Relaxed structures from a DFT study of these cases:
- (cyclopentadienyl)tris(dimethylamido)hafnium adsorbed on bare Cu(100)
- the reaction HfCp(NMe2)3 → Hf(C5H5)(NMe2)2* + NMe2* (HfCp(NMe2)3 = (cyclopentadienyl)tris(dimethylamido)hafnium) on bare Cu(100)
- the reaction HfCp(NMe2)3 → Hf(NMe2)3* + C5H5* (HfCp(NMe2)3 = (cyclopentadienyl)tris(dimethylamido)hafnium) on bare Cu(100)
- the reaction HfCp(NMe2)3 → C11H22HfN3* + H* (by C-H scission; HfCp(NMe2)3 = (cyclopentadienyl)tris(dimethylamido)hafnium) on bare Cu(100)

They can include metastable forms and reference structures, such as a clean host or a free molecule. Learned potentials proposed many of the starting structures, and made any amorphous part.

A slab (C11Cu64H23HfN3), relaxed in r2SCAN+rVV10 with the first 32 atoms held:
102
Lattice="10.07 0 0 0 10.07 0 0 0 27.5" pbc="T T F"
Cu 1.259 1.259 6
Cu 3.776 1.259 6
Cu 6.294 1.259 6
Cu 8.811 1.259 6
Cu 1.259 3.776 6
Cu 3.776 3.776 6
Cu 6.294 3.776 6
Cu 8.811 3.776 6
Cu 1.259 6.294 6
Cu 3.776 6.294 6
Cu 6.294 6.294 6
Cu 8.811 6.294 6
Cu 1.259 8.811 6
Cu 3.776 8.811 6
Cu 6.294 8.811 6
Cu 8.811 8.811 6
Cu 0 0 7.78
Cu 2.518 0 7.78
Cu 5.035 0 7.78
Cu 7.552 0 7.78
Cu 0 2.518 7.78
Cu 2.518 2.518 7.78
Cu 5.035 2.518 7.78
Cu 7.552 2.518 7.78
Cu 0 5.035 7.78
Cu 2.518 5.035 7.78
Cu 5.035 5.035 7.78
Cu 7.552 5.035 7.78
Cu 0 7.552 7.78
Cu 2.518 7.552 7.78
Cu 5.035 7.552 7.78
Cu 7.552 7.552 7.78
Cu 6.31 1.24 9.549
Cu 8.817 3.767 9.536
Cu 8.791 6.307 9.539
Cu 1.247 8.831 9.541
Cu 3.785 8.805 9.538
Cu 8.834 1.248 9.554
Cu 1.293 1.309 9.599
Cu 3.768 1.293 9.58
Cu 1.323 3.79 9.648
Cu 6.258 3.783 9.578
Cu 3.763 6.231 9.648
Cu 1.271 6.284 9.584
Cu 6.241 6.262 9.599
Cu 6.302 8.789 9.556
Cu 8.8 8.822 9.554
Cu 3.755 3.797 9.695
Cu 2.521 0.017 11.247
Cu 7.536 5.033 11.239
Cu 9.991 5.037 11.24
Cu 2.517 7.632 11.249
Cu 0.003 0.004 11.289
Cu 5.107 2.442 11.271
Cu 0.014 2.526 11.283
Cu 7.599 2.501 11.253
Cu 5.023 7.541 11.288
Cu 7.549 7.55 11.288
Cu 10.051 7.574 11.251
Cu 5.049 10.025 11.261
Cu 7.557 10.065 11.307
Cu 2.631 2.595 11.619
Cu 4.959 4.925 11.61
Cu 2.422 5.138 11.588
H 3.489 0.211 13.392
H 7.354 4.064 13.351
H 9.96 5.973 13.354
H 1.542 7.634 13.404
H 1.155 0.802 13.558
H 6.168 2.805 13.646
H 6.792 6.362 13.591
H 4.738 1.392 13.746
H 0.265 4.274 13.664
N 5.393 4.785 13.718
N 1.936 5.577 13.693
N 2.754 2.169 13.754
H 3.216 7.263 13.825
C 3.719 1.098 14.01
C 6.461 3.813 13.953
C 0.526 5.295 13.95
H 5.163 6.881 13.989
C 2.181 6.98 14.024
H 0.663 2.411 14.074
C 1.448 1.661 14.182
Hf 3.398 4.158 14.23
C 5.894 6.089 14.164
H 6.776 3.79 15.006
H 0.255 5.449 15.004
H 3.693 0.781 15.062
H 1.946 7.197 15.076
H 1.478 1.321 15.227
H 6.162 6.076 15.231
H 4.107 6.425 16.417
C 2.416 3.562 16.533
H 5.669 4.248 16.547
C 4.592 4.252 16.516
C 2.43 4.966 16.49
C 3.771 5.4 16.454
H 1.563 5.605 16.494
H 4.098 2.093 16.621
H 1.535 2.943 16.581
C 3.763 3.116 16.553

A slab (C11Cu64H23HfN3), relaxed in r2SCAN+rVV10 with the first 32 atoms held:
102
Lattice="10.07 0 0 0 10.07 0 0 0 27.5" pbc="T T F"
Cu 1.259 1.259 6
Cu 3.776 1.259 6
Cu 6.294 1.259 6
Cu 8.811 1.259 6
Cu 1.259 3.776 6
Cu 3.776 3.776 6
Cu 6.294 3.776 6
Cu 8.811 3.776 6
Cu 1.259 6.294 6
Cu 3.776 6.294 6
Cu 6.294 6.294 6
Cu 8.811 6.294 6
Cu 1.259 8.811 6
Cu 3.776 8.811 6
Cu 6.294 8.811 6
Cu 8.811 8.811 6
Cu 0 0 7.78
Cu 2.518 0 7.78
Cu 5.035 0 7.78
Cu 7.552 0 7.78
Cu 0 2.518 7.78
Cu 2.518 2.518 7.78
Cu 5.035 2.518 7.78
Cu 7.552 2.518 7.78
Cu 0 5.035 7.78
Cu 2.518 5.035 7.78
Cu 5.035 5.035 7.78
Cu 7.552 5.035 7.78
Cu 0 7.552 7.78
Cu 2.518 7.552 7.78
Cu 5.035 7.552 7.78
Cu 7.552 7.552 7.78
Cu 3.769 1.254 9.537
Cu 6.305 1.279 9.54
Cu 1.242 3.759 9.55
Cu 8.806 6.286 9.537
Cu 8.831 8.823 9.54
Cu 1.249 1.237 9.554
Cu 8.821 1.268 9.553
Cu 3.78 3.811 9.58
Cu 6.259 3.829 9.599
Cu 8.79 3.767 9.555
Cu 1.294 6.298 9.58
Cu 6.228 6.311 9.649
Cu 3.794 8.747 9.647
Cu 1.309 8.776 9.598
Cu 6.284 8.802 9.585
Cu 3.792 6.311 9.685
Cu 5.027 2.536 11.244
Cu 0.015 7.544 11.244
Cu 7.568 0.016 11.257
Cu 5.039 0.081 11.252
Cu 2.502 2.472 11.263
Cu 7.55 2.517 11.282
Cu 10.066 2.513 11.306
Cu 2.436 4.952 11.286
Cu 10.026 5.02 11.263
Cu 7.546 5.052 11.278
Cu 7.631 7.557 11.251
Cu 0 10.068 11.281
Cu 2.535 10.062 11.275
Cu 4.904 5.127 11.6
Cu 2.605 7.425 11.597
Cu 5.146 7.664 11.594
H 5.917 0.118 13.405
H 4.184 2.717 13.427
H 0.212 6.666 13.416
H 7.655 8.534 13.425
H 6.452 3.33 13.501
H 0.752 8.932 13.548
N 4.866 4.709 13.69
H 6.972 4.991 13.719
N 2.188 7.392 13.69
H 2.404 9.506 13.66
H 2.913 3.876 13.779
H 1.392 5.423 13.792
N 5.61 8.129 13.771
H 7.313 6.866 13.901
H 4.279 9.779 13.928
C 3.948 3.617 14.022
C 6.22 4.264 14.035
C 1.111 6.455 14.022
C 1.721 8.739 14.033
C 7.021 7.902 14.072
C 5.33 9.531 14.072
Hf 4.162 6.684 14.218
H 4.011 3.342 15.085
H 6.344 4.071 15.11
H 0.822 6.522 15.081
H 7.25 8.174 15.113
H 1.588 8.882 15.114
H 5.621 9.779 15.104
H 2.466 4.957 16.377
C 3.22 5.729 16.426
H 5.114 4.574 16.502
C 4.616 5.529 16.486
C 5.245 6.785 16.539
C 2.988 7.119 16.488
H 2.022 7.595 16.504
C 4.229 7.777 16.541
H 6.308 6.957 16.602
H 4.375 8.843 16.603

A slab (C11Cu64H23HfN3), relaxed in r2SCAN+rVV10 with the first 32 atoms held:
102
Lattice="10.07 0 0 0 10.07 0 0 0 27.5" pbc="T T F"
Cu 1.259 1.259 6
Cu 3.776 1.259 6
Cu 6.294 1.259 6
Cu 8.811 1.259 6
Cu 1.259 3.776 6
Cu 3.776 3.776 6
Cu 6.294 3.776 6
Cu 8.811 3.776 6
Cu 1.259 6.294 6
Cu 3.776 6.294 6
Cu 6.294 6.294 6
Cu 8.811 6.294 6
Cu 1.259 8.811 6
Cu 3.776 8.811 6
Cu 6.294 8.811 6
Cu 8.811 8.811 6
Cu 0 0 7.78
Cu 2.518 0 7.78
Cu 5.035 0 7.78
Cu 7.552 0 7.78
Cu 0 2.518 7.78
Cu 2.518 2.518 7.78
Cu 5.035 2.518 7.78
Cu 7.552 2.518 7.78
Cu 0 5.035 7.78
Cu 2.518 5.035 7.78
Cu 5.035 5.035 7.78
Cu 7.552 5.035 7.78
Cu 0 7.552 7.78
Cu 2.518 7.552 7.78
Cu 5.035 7.552 7.78
Cu 7.552 7.552 7.78
Cu 1.254 1.266 9.546
Cu 6.301 6.288 9.547
Cu 3.773 8.808 9.55
Cu 8.776 1.24 9.601
Cu 3.811 1.273 9.599
Cu 3.81 3.741 9.617
Cu 6.275 3.74 9.601
Cu 1.277 3.787 9.558
Cu 8.816 3.781 9.554
Cu 1.256 6.291 9.561
Cu 3.768 6.277 9.554
Cu 8.822 6.311 9.558
Cu 1.242 8.803 9.554
Cu 6.308 8.846 9.599
Cu 8.775 8.845 9.616
Cu 6.29 1.254 9.651
Cu 0.014 0.007 11.275
Cu 2.489 -0.001 11.252
Cu 0.022 2.541 11.269
Cu 2.503 2.503 11.283
Cu 7.603 2.566 11.304
Cu 0.004 5.039 11.302
Cu 2.515 5.044 11.294
Cu 5.042 5.049 11.275
Cu 7.576 5.056 11.269
Cu 0.009 7.55 11.293
Cu 5.034 7.525 11.253
Cu 7.538 7.537 11.282
Cu 2.516 7.551 11.282
Cu 4.973 10.008 11.338
Cu 7.418 0.072 11.62
Cu 5.109 2.384 11.62
H 9.789 0.554 13.29
H 5.624 4.749 13.287
H 3.392 4.076 13.493
H 4.783 7.943 13.48
H 9.091 8.401 13.489
H 2.897 9.849 13.483
N 5.03 2.755 13.746
N 7.787 10.052 13.744
H 8.729 1.89 13.763
H 2.941 2.386 13.768
H 6.948 3.677 13.765
H 7.396 7.967 13.762
C 8.955 0.84 13.966
C 5.9 3.915 13.966
C 8.181 8.673 14.048
C 3.656 3.163 14.052
Hf 5.861 0.825 14.313
C 4.613 8.666 14.271
C 3.619 9.67 14.272
H 9.344 0.752 14.986
H 5.815 4.307 14.986
H 3.521 3.39 15.121
H 8.407 8.535 15.116
C 3.7 0.292 15.504
C 5.309 8.738 15.501
H 3.075 1.115 15.815
H 6.126 8.104 15.809
N 6.727 1.681 15.999
H 8.078 0.088 16.33
H 5.146 3.046 16.333
C 4.731 9.773 16.267
C 7.647 0.945 16.844
C 5.999 2.608 16.845
H 8.473 1.582 17.192
H 6.644 3.428 17.193
H 5.033 0.001 17.259
H 7.142 0.561 17.746
H 5.612 2.106 17.748

A slab (C11Cu64H23HfN3), relaxed in r2SCAN+rVV10 with the first 32 atoms held:
102
Lattice="10.07 0 0 0 10.07 0 0 0 27.5" pbc="T T F"
Cu 1.259 1.259 6
Cu 3.776 1.259 6
Cu 6.294 1.259 6
Cu 8.811 1.259 6
Cu 1.259 3.776 6
Cu 3.776 3.776 6
Cu 6.294 3.776 6
Cu 8.811 3.776 6
Cu 1.259 6.294 6
Cu 3.776 6.294 6
Cu 6.294 6.294 6
Cu 8.811 6.294 6
Cu 1.259 8.811 6
Cu 3.776 8.811 6
Cu 6.294 8.811 6
Cu 8.811 8.811 6
Cu 0 0 7.78
Cu 2.518 0 7.78
Cu 5.035 0 7.78
Cu 7.552 0 7.78
Cu 0 2.518 7.78
Cu 2.518 2.518 7.78
Cu 5.035 2.518 7.78
Cu 7.552 2.518 7.78
Cu 0 5.035 7.78
Cu 2.518 5.035 7.78
Cu 5.035 5.035 7.78
Cu 7.552 5.035 7.78
Cu 0 7.552 7.78
Cu 2.518 7.552 7.78
Cu 5.035 7.552 7.78
Cu 7.552 7.552 7.78
Cu 6.301 1.254 9.547
Cu 1.254 6.301 9.547
Cu 3.768 1.243 9.554
Cu 1.256 1.257 9.561
Cu 8.822 1.276 9.558
Cu 1.243 3.77 9.555
Cu 3.774 3.775 9.551
Cu 6.309 3.812 9.6
Cu 8.776 3.81 9.617
Cu 3.812 6.309 9.6
Cu 8.776 6.274 9.601
Cu 1.276 8.823 9.558
Cu 3.81 8.776 9.617
Cu 6.275 8.776 9.602
Cu 8.815 8.815 9.554
Cu 6.29 6.289 9.651
Cu 0.004 0.004 11.302
Cu 2.515 0.01 11.294
Cu 5.041 0.017 11.276
Cu 7.576 0.021 11.269
Cu 0.009 2.515 11.293
Cu 2.516 2.517 11.282
Cu 5.034 2.492 11.252
Cu 7.538 2.502 11.283
Cu 0.016 5.042 11.277
Cu 2.491 5.037 11.255
Cu 4.977 4.977 11.341
Cu 2.503 7.539 11.283
Cu 0.022 7.577 11.27
Cu 7.602 7.599 11.305
Cu 7.426 5.104 11.618
Cu 5.107 7.426 11.617
H 9.797 5.601 13.295
H 5.635 9.791 13.289
H 4.814 2.92 13.492
H 9.102 3.379 13.495
H 2.919 4.819 13.483
H 3.404 9.121 13.494
N 7.796 5.028 13.748
N 5.04 7.797 13.748
H 7.409 2.943 13.774
H 8.735 6.938 13.756
H 2.951 7.431 13.768
H 6.959 8.716 13.755
C 8.961 5.89 13.967
C 5.913 8.955 13.965
C 8.193 3.651 14.055
C 3.666 8.208 14.053
C 4.636 3.643 14.28
C 3.638 4.643 14.276
Hf 5.874 5.874 14.321
H 9.347 5.81 14.989
H 5.837 9.344 14.986
H 8.422 3.516 15.124
H 3.53 8.434 15.122
C 5.325 3.72 15.515
C 3.71 5.338 15.507
H 6.143 3.09 15.828
H 3.08 6.159 15.812
N 6.737 6.731 16.007
C 4.739 4.754 16.276
H 8.093 5.14 16.336
H 5.162 8.103 16.339
C 7.655 5.991 16.853
C 6.01 7.657 16.853
H 8.476 6.63 17.211
H 6.658 8.471 17.208
H 5.036 5.056 17.268
H 7.146 5.6 17.749
H 5.616 7.153 17.752

A slab (C11Cu64H23HfN3), relaxed in r2SCAN+rVV10 with the first 32 atoms held:
102
Lattice="10.07 0 0 0 10.07 0 0 0 27.5" pbc="T T F"
Cu 1.259 1.259 6
Cu 3.776 1.259 6
Cu 6.294 1.259 6
Cu 8.811 1.259 6
Cu 1.259 3.776 6
Cu 3.776 3.776 6
Cu 6.294 3.776 6
Cu 8.811 3.776 6
Cu 1.259 6.294 6
Cu 3.776 6.294 6
Cu 6.294 6.294 6
Cu 8.811 6.294 6
Cu 1.259 8.811 6
Cu 3.776 8.811 6
Cu 6.294 8.811 6
Cu 8.811 8.811 6
Cu 0 0 7.78
Cu 2.518 0 7.78
Cu 5.035 0 7.78
Cu 7.552 0 7.78
Cu 0 2.518 7.78
Cu 2.518 2.518 7.78
Cu 5.035 2.518 7.78
Cu 7.552 2.518 7.78
Cu 0 5.035 7.78
Cu 2.518 5.035 7.78
Cu 5.035 5.035 7.78
Cu 7.552 5.035 7.78
Cu 0 7.552 7.78
Cu 2.518 7.552 7.78
Cu 5.035 7.552 7.78
Cu 7.552 7.552 7.78
Cu 1.257 1.259 9.57
Cu 3.782 1.272 9.575
Cu 6.287 1.276 9.58
Cu 8.813 1.255 9.566
Cu 1.268 3.773 9.562
Cu 3.809 3.796 9.621
Cu 6.263 3.791 9.629
Cu 8.809 3.773 9.561
Cu 1.261 6.293 9.564
Cu 3.798 6.267 9.608
Cu 6.272 6.263 9.612
Cu 8.808 6.297 9.564
Cu 1.249 8.814 9.564
Cu 3.766 8.808 9.555
Cu 6.298 8.81 9.556
Cu 8.819 8.813 9.566
Cu -0.001 0 11.314
Cu 0.001 2.522 11.296
Cu 2.522 2.515 11.297
Cu 7.568 2.517 11.297
Cu 0.005 5.034 11.293
Cu 2.497 5.034 11.299
Cu 7.594 5.023 11.293
Cu 10.068 7.548 11.31
Cu 2.498 7.558 11.283
Cu 5.034 7.585 11.27
Cu 7.56 7.566 11.283
Cu 2.51 10.066 11.29
Cu 5.032 10.06 11.276
Cu 7.554 10.065 11.291
Cu 5.022 2.506 11.388
Cu 5.019 5.004 11.631
H 7.158 1.406 13.356
H 6.999 6.555 13.397
H 4.916 7.522 13.375
H 5.261 9.996 13.431
H 1.881 2.129 13.625
H 1.714 4.803 13.575
H 7.258 4.838 13.739
N 5.219 5.452 13.758
H 3.442 6.616 13.76
C 6.647 5.706 14.01
C 4.501 6.705 14.003
H 3.725 0.469 14.128
C 4.805 0.492 14.271
N 5.315 1.841 14.314
C 6.77 1.819 14.309
C 2.122 2.794 14.448
H 7.195 2.818 14.432
C 2.039 4.204 14.421
Hf 4.497 3.661 14.769
H 4.605 7.055 15.043
H 7.164 1.185 15.116
H 6.845 5.95 15.061
H 5.064 10.005 15.186
C 2.546 2.407 15.742
C 2.415 4.69 15.696
H 2.459 5.728 15.993
H 2.716 1.396 16.081
C 2.717 3.577 16.516
N 5.633 3.911 16.459
H 5.2 5.971 16.593
H 6.007 1.874 16.826
C 5.563 5.146 17.209
C 6.027 2.832 17.342
H 3.041 3.615 17.545
H 6.551 5.437 17.595
H 7.041 2.99 17.735
H 4.889 5.062 18.08
H 5.354 2.759 18.214

A slab (C11Cu64H23HfN3), relaxed in r2SCAN+rVV10 with the first 32 atoms held:
102
Lattice="10.07 0 0 0 10.07 0 0 0 27.5" pbc="T T F"
Cu 1.259 1.259 6
Cu 3.776 1.259 6
Cu 6.294 1.259 6
Cu 8.811 1.259 6
Cu 1.259 3.776 6
Cu 3.776 3.776 6
Cu 6.294 3.776 6
Cu 8.811 3.776 6
Cu 1.259 6.294 6
Cu 3.776 6.294 6
Cu 6.294 6.294 6
Cu 8.811 6.294 6
Cu 1.259 8.811 6
Cu 3.776 8.811 6
Cu 6.294 8.811 6
Cu 8.811 8.811 6
Cu 0 0 7.78
Cu 2.518 0 7.78
Cu 5.035 0 7.78
Cu 7.552 0 7.78
Cu 0 2.518 7.78
Cu 2.518 2.518 7.78
Cu 5.035 2.518 7.78
Cu 7.552 2.518 7.78
Cu 0 5.035 7.78
Cu 2.518 5.035 7.78
Cu 5.035 5.035 7.78
Cu 7.552 5.035 7.78
Cu 0 7.552 7.78
Cu 2.518 7.552 7.78
Cu 5.035 7.552 7.78
Cu 7.552 7.552 7.78
Cu 3.769 3.78 9.547
Cu 8.817 8.804 9.547
Cu 1.295 1.226 9.615
Cu 3.762 1.223 9.599
Cu 6.296 1.261 9.55
Cu 8.827 1.267 9.553
Cu 1.246 3.759 9.558
Cu 6.301 3.792 9.555
Cu 8.811 3.78 9.562
Cu 1.253 6.29 9.554
Cu 3.795 6.328 9.6
Cu 6.26 6.328 9.617
Cu 8.793 6.283 9.559
Cu 1.295 8.83 9.6
Cu 3.782 8.815 9.649
Cu 6.261 8.796 9.599
Cu 7.583 0.002 11.254
Cu 5.097 0.056 11.337
Cu 2.53 2.532 11.282
Cu 5.034 2.543 11.254
Cu 7.553 2.518 11.283
Cu 10.059 2.521 11.292
Cu 2.493 5.012 11.266
Cu 5.027 5.017 11.276
Cu 7.551 5.026 11.298
Cu 10.064 5.031 11.303
Cu 2.467 7.505 11.302
Cu 10.049 7.529 11.27
Cu 7.568 7.567 11.283
Cu 10.057 10.064 11.274
Cu 4.964 7.675 11.613
Cu 2.651 9.997 11.619
H 4.408 5.308 13.289
H 0.272 9.551 13.3
H 5.36 2.069 13.449
H 7.188 0.107 13.503
H 1.005 1.692 13.485
H 6.642 5.961 13.492
N 2.284 0.021 13.742
H 3.089 6.397 13.739
H 2.708 2.099 13.756
N 5.017 7.297 13.751
H 7.11 7.642 13.789
H 1.313 8.198 13.767
C 1.912 1.406 14.044
C 4.131 6.148 13.959
C 1.105 9.251 13.97
C 6.385 6.87 14.06
C 6.466 0.324 14.283
C 5.501 1.355 14.254
Hf 4.199 9.227 14.322
H 4.193 5.761 14.982
H 0.723 9.346 14.993
H 1.691 1.55 15.113
H 6.509 6.629 15.127
C 4.792 1.324 15.479
C 6.356 9.729 15.527
H 3.99 1.986 15.768
H 6.955 8.894 15.858
N 3.324 8.384 16.008
C 5.333 0.288 16.269
H 4.886 6.996 16.337
H 1.991 9.993 16.339
C 4.046 7.454 16.855
C 2.412 9.131 16.853
H 3.39 6.648 17.217
H 1.579 8.503 17.2
H 5.012 0.016 17.262
H 4.451 7.957 17.749
H 2.92 9.509 17.756

A slab (C11Cu64H23HfN3), relaxed in r2SCAN+rVV10 with the first 32 atoms held:
102
Lattice="10.07 0 0 0 10.07 0 0 0 27.5" pbc="T T F"
Cu 1.259 1.259 6
Cu 3.776 1.259 6
Cu 6.294 1.259 6
Cu 8.811 1.259 6
Cu 1.259 3.776 6
Cu 3.776 3.776 6
Cu 6.294 3.776 6
Cu 8.811 3.776 6
Cu 1.259 6.294 6
Cu 3.776 6.294 6
Cu 6.294 6.294 6
Cu 8.811 6.294 6
Cu 1.259 8.811 6
Cu 3.776 8.811 6
Cu 6.294 8.811 6
Cu 8.811 8.811 6
Cu 0 0 7.78
Cu 2.518 0 7.78
Cu 5.035 0 7.78
Cu 7.552 0 7.78
Cu 0 2.518 7.78
Cu 2.518 2.518 7.78
Cu 5.035 2.518 7.78
Cu 7.552 2.518 7.78
Cu 0 5.035 7.78
Cu 2.518 5.035 7.78
Cu 5.035 5.035 7.78
Cu 7.552 5.035 7.78
Cu 0 7.552 7.78
Cu 2.518 7.552 7.78
Cu 5.035 7.552 7.78
Cu 7.552 7.552 7.78
Cu 1.264 1.246 9.545
Cu 1.265 3.776 9.543
Cu 6.283 8.819 9.539
Cu 8.813 8.817 9.547
Cu 3.807 1.285 9.565
Cu 6.293 1.285 9.599
Cu 8.792 1.276 9.578
Cu 3.821 3.779 9.597
Cu 6.305 3.768 9.607
Cu 8.787 3.771 9.585
Cu 1.279 6.324 9.586
Cu 3.774 6.297 9.621
Cu 6.282 6.266 9.589
Cu 8.789 6.273 9.571
Cu 1.271 8.797 9.599
Cu 3.744 8.786 9.561
Cu 2.548 0.034 11.284
Cu 10.067 0.012 11.276
Cu 0.041 2.519 11.276
Cu 2.508 2.514 11.28
Cu 0.033 5.032 11.269
Cu 2.501 5.004 11.277
Cu 10.006 7.542 11.275
Cu 5.034 7.593 11.306
Cu 7.53 7.578 11.27
Cu 5.011 10.037 11.313
Cu 7.542 10.04 11.285
Cu 5.024 2.482 11.43
Cu 7.604 2.483 11.415
Cu 5.031 5.061 11.407
Cu 7.597 5.065 11.4
Cu 2.485 7.556 11.519
C 6.021 2.599 13.496
C 7.374 3.043 13.498
C 5.174 3.747 13.474
C 7.367 4.472 13.481
C 6.009 4.908 13.468
H 7.203 8.773 13.606
Hf 3.85 8.996 13.605
H 1.551 0.938 13.672
H 5.695 1.588 13.705
H 4.111 3.733 13.663
H 8.221 5.095 13.727
H 1.882 5.491 13.728
H 5.694 5.928 13.659
H 0.191 7.284 13.719
N 2.291 7.57 13.703
H 8.231 2.431 13.758
H 0.707 8.974 13.759
H 3.58 5.926 13.992
C 0.951 7.975 14.125
C 2.554 6.223 14.206
H 2.31 2.336 14.419
C 2.085 1.267 14.569
N 5.444 8.304 14.643
C 6.886 8.353 14.565
H 7.331 7.35 14.66
N 3.296 0.497 14.78
H 0.864 7.966 15.221
H 2.391 6.165 15.292
H 1.402 1.189 15.429
H 7.306 8.976 15.37
H 4.242 2.055 15.842
C 4.999 7.746 15.913
C 4.002 0.987 15.95
H 5.263 6.683 16.008
H 3.909 7.826 16.02
H 4.939 0.45 16.095
H 5.443 8.284 16.762
H 3.394 0.881 16.861

A slab (C11Cu64H23HfN3), relaxed in r2SCAN+rVV10 with the first 32 atoms held:
102
Lattice="10.07 0 0 0 10.07 0 0 0 27.5" pbc="T T F"
Cu 1.259 1.259 6
Cu 3.776 1.259 6
Cu 6.294 1.259 6
Cu 8.811 1.259 6
Cu 1.259 3.776 6
Cu 3.776 3.776 6
Cu 6.294 3.776 6
Cu 8.811 3.776 6
Cu 1.259 6.294 6
Cu 3.776 6.294 6
Cu 6.294 6.294 6
Cu 8.811 6.294 6
Cu 1.259 8.811 6
Cu 3.776 8.811 6
Cu 6.294 8.811 6
Cu 8.811 8.811 6
Cu 0 0 7.78
Cu 2.518 0 7.78
Cu 5.035 0 7.78
Cu 7.552 0 7.78
Cu 0 2.518 7.78
Cu 2.518 2.518 7.78
Cu 5.035 2.518 7.78
Cu 7.552 2.518 7.78
Cu 0 5.035 7.78
Cu 2.518 5.035 7.78
Cu 5.035 5.035 7.78
Cu 7.552 5.035 7.78
Cu 0 7.552 7.78
Cu 2.518 7.552 7.78
Cu 5.035 7.552 7.78
Cu 7.552 7.552 7.78
Cu 1.263 1.246 9.545
Cu 1.265 3.775 9.543
Cu 6.283 8.819 9.539
Cu 8.813 8.817 9.547
Cu 3.807 1.284 9.565
Cu 6.293 1.285 9.599
Cu 8.792 1.276 9.578
Cu 3.821 3.778 9.597
Cu 6.305 3.768 9.607
Cu 8.787 3.771 9.586
Cu 1.278 6.323 9.585
Cu 3.774 6.296 9.621
Cu 6.282 6.267 9.589
Cu 8.789 6.273 9.57
Cu 1.27 8.796 9.598
Cu 3.744 8.786 9.562
Cu 2.549 0.032 11.285
Cu 10.067 0.011 11.276
Cu 0.04 2.519 11.277
Cu 2.507 2.513 11.281
Cu 0.034 5.032 11.269
Cu 2.501 5.002 11.277
Cu 10.005 7.542 11.275
Cu 5.034 7.593 11.305
Cu 7.529 7.578 11.271
Cu 5.012 10.037 11.314
Cu 7.542 10.04 11.286
Cu 5.022 2.484 11.429
Cu 7.603 2.482 11.414
Cu 5.031 5.061 11.406
Cu 7.597 5.066 11.399
Cu 2.484 7.555 11.517
C 6.028 2.598 13.496
C 7.379 3.051 13.499
C 5.174 3.741 13.473
C 7.362 4.48 13.482
C 6.001 4.908 13.469
H 7.208 8.703 13.599
Hf 3.849 8.988 13.604
H 1.532 0.911 13.686
H 5.709 1.585 13.703
H 4.11 3.72 13.663
H 8.211 5.108 13.728
H 1.885 5.484 13.726
H 5.681 5.926 13.661
H 0.189 7.265 13.715
N 2.288 7.564 13.703
H 8.24 2.445 13.756
H 0.694 8.958 13.752
H 3.581 5.923 13.993
C 0.944 7.962 14.12
C 2.554 6.217 14.206
H 2.294 2.32 14.407
C 2.076 1.252 14.572
N 5.439 8.291 14.644
C 6.881 8.306 14.566
H 7.305 7.297 14.679
N 3.294 0.491 14.775
H 0.855 7.954 15.217
H 2.389 6.158 15.291
H 1.405 1.181 15.442
H 7.314 8.934 15.361
H 4.233 2.067 15.819
C 4.011 0.996 15.933
C 4.983 7.757 15.92
H 5.233 6.693 16.032
H 3.892 7.851 16.023
H 4.958 0.473 16.066
H 5.428 8.302 16.764
H 3.418 0.882 16.853

A slab (C11Cu64H23HfN3), relaxed in r2SCAN+rVV10 with the first 32 atoms held:
102
Lattice="10.07 0 0 0 10.07 0 0 0 27.5" pbc="T T F"
Cu 1.259 1.259 6
Cu 3.776 1.259 6
Cu 6.294 1.259 6
Cu 8.811 1.259 6
Cu 1.259 3.776 6
Cu 3.776 3.776 6
Cu 6.294 3.776 6
Cu 8.811 3.776 6
Cu 1.259 6.294 6
Cu 3.776 6.294 6
Cu 6.294 6.294 6
Cu 8.811 6.294 6
Cu 1.259 8.811 6
Cu 3.776 8.811 6
Cu 6.294 8.811 6
Cu 8.811 8.811 6
Cu 0 0 7.78
Cu 2.518 0 7.78
Cu 5.035 0 7.78
Cu 7.552 0 7.78
Cu 0 2.518 7.78
Cu 2.518 2.518 7.78
Cu 5.035 2.518 7.78
Cu 7.552 2.518 7.78
Cu 0 5.035 7.78
Cu 2.518 5.035 7.78
Cu 5.035 5.035 7.78
Cu 7.552 5.035 7.78
Cu 0 7.552 7.78
Cu 2.518 7.552 7.78
Cu 5.035 7.552 7.78
Cu 7.552 7.552 7.78
Cu 6.271 3.776 9.531
Cu 8.83 3.776 9.524
Cu 3.778 8.812 9.535
Cu 6.299 1.219 9.571
Cu 8.798 1.219 9.574
Cu 1.288 1.283 9.589
Cu 3.756 1.27 9.591
Cu 1.284 3.776 9.586
Cu 3.744 3.776 9.585
Cu 1.288 6.27 9.589
Cu 3.755 6.283 9.592
Cu 6.299 6.333 9.571
Cu 8.797 6.334 9.575
Cu 1.263 8.811 9.553
Cu 6.34 8.811 9.64
Cu 8.771 8.811 9.649
Cu 5.064 2.491 11.241
Cu 7.556 2.56 11.227
Cu 7.556 4.991 11.227
Cu 5.063 5.061 11.24
Cu 10.022 2.5 11.251
Cu 10.022 5.052 11.251
Cu 0.046 7.557 11.289
Cu 2.523 7.569 11.313
Cu 5.003 7.588 11.334
Cu 5.005 10.037 11.334
Cu 0.048 10.065 11.288
Cu 2.525 10.054 11.312
Cu 7.562 0.07 11.517
Cu 2.51 2.485 11.478
Cu 2.509 5.068 11.478
Cu 7.559 7.482 11.519
N 2.494 3.777 13.009
H 0.395 3.774 13.277
H 4.585 3.776 13.294
H 7.436 5.015 13.546
N 7.51 0.419 13.649
H 5.892 1.787 13.61
H 7.495 2.53 13.557
H 5.847 5.789 13.603
Hf 6.202 8.814 13.579
N 7.491 7.125 13.652
H 9.469 7.882 13.808
H 9.473 9.693 13.794
C 1.319 3.777 13.874
C 3.657 3.778 13.883
H 2.995 8.857 13.889
H 9.363 1.364 13.965
C 6.907 1.706 14
C 6.864 5.847 13.994
H 9.323 6.144 13.975
C 8.863 0.42 14.214
C 8.84 7.098 14.223
H 1.3 2.889 14.527
H 3.668 2.897 14.543
H 1.297 4.668 14.523
H 3.67 4.664 14.539
C 3.843 8.841 14.56
H 4.2 6.671 14.835
H 4.261 0.927 14.861
H 6.893 1.857 15.09
H 6.846 5.69 15.083
C 4.483 7.687 15.061
C 4.515 9.971 15.074
H 8.842 0.323 15.31
H 8.816 7.194 15.319
C 5.557 8.101 15.885
C 5.577 9.517 15.893
H 6.278 0.066 16.434
H 6.239 7.456 16.419
